Computed values

## monoclinic HfO₂, Br substituting for O, charge +1, on the O site with 3 Hf at 2.04 to 2.14 Å, atom: Hf with 6 O at 2.03 to 2.23 Å and 1 Br at 2.69 Å, 2.7 Å from the defect
PBEsol ΔSCF on r2SCAN geometries results
remark: such values missed their lab check, which had only other elements; the frozen core may make Hf's shifts 10 to 20% too large
change in hafnium 4f binding energy from its perfect-crystal value: 0.36 eV

## (010)-oriented monoclinic HfO₂ between two (001)-oriented TiN electrodes with O added at an areal density of 3.7 nm⁻², Hf atom (bonded to 6 O at 2.06 to 2.19 Å; 2.6 Å from the defect's centre; 2.9 Å into the monoclinic HfO2(010) from the electrode's outer plane) at interstitial H (2.2 Å into the monoclinic HfO2(010) from the electrode's outer plane) in a stack
LAK ΔSCF on r2SCAN geometries results
remark: atoms' shifts narrowly missed their lab check; one small model of the interface; a final state screened by an electron from the metal, up to 1 eV under the poorly screened one; the frozen core made Hf's shifts 21% too large in test molecules
Hf 4f binding energy shift with respect to the same atom without the defect: 0.35 eV

## amorphous SiO₂ with an amorphous HfO₂ overlayer, Hf atom (bonded to 1 H at 1.96 Å and 6 O at 2.00 to 2.42 Å; bonded to the added H; 0.4 Å into the amorphous HfO2 from the interface) at interstitial H (charge -1; 0.9 Å into the amorphous SiO2 from the interface) in a stack
PBEsol ΔSCF on HSE06 geometries results
remark: atoms' shifts narrowly missed their lab check; one small model of the interface; the frozen core made Hf's shifts 21% too large in test molecules; not converged with the cell's size
Hf 4f binding energy shift with respect to the same atom without the defect: -0.42 eV
Hf 4f binding-energy shift excluding final-state screening, vs. the same atom with no defect: -0.28 eV

## HfZrO₄ in No. 7, Ag substituting for Hf, polar orthorhombic phase, Hf and Zr in alternate (001) planes, charge -3, atom: Hf with 7 O at 1.95 to 2.27 Å, 3.7 Å from the defect
r2SCAN ΔSCF results
remark: such values missed their lab check, which had only other elements; the frozen core may make Hf's shifts 10 to 20% too large
change in hafnium 4f binding energy from its perfect-crystal value: -0.66 eV
initial-state contribution to the Hf 4f core-level shift relative to the perfect crystal: -0.59 eV
final-state contribution to the Hf 4f core-level shift relative to the perfect crystal: -0.07 eV

## amorphous Al₂O₃ with an amorphous HfO₂ overlayer, Hf atom (bonded to 4 O at 1.94 to 2.11 Å; 2.0 Å from the defect's centre; 0.7 Å into the amorphous HfO2 from the interface) at an O vacancy (charge 0; 1.0 Å into the amorphous Al2O3 from the interface) in a stack
r2SCAN ΔSCF on HSE06 geometries results
remark: atoms' shifts narrowly missed their lab check; one small model of the interface; the frozen core made Hf's shifts 21% too large in test molecules
hafnium 4f binding energy minus its average over the interior of the amorphous HfO₂ lacking the defect: -0.53 eV